Compound, Case, Method, Remark, ¹¹⁵In NQCC (C_Q) [MHz]
a-InGaZnO₄ at a low density of 5.53 g/cm³, "In atom (bonded to 5 O; 3.83 Å from the defect) at an O vacancy holding two H (charge 0; as two H on metals; the missing O was bonded to 1 Ga and 2 Zn; nearest metals Zn at 1.7 Å, Ga at 2.2 Å, Zn at 2.6 Å, Zn at 3.3 Å and Ga at 3.7 Å)", LAK on r2SCAN geometries, "such values missed their lab check, which had only other elements; a learned potential made the glass; includes a lasting rearrangement of the glass", 177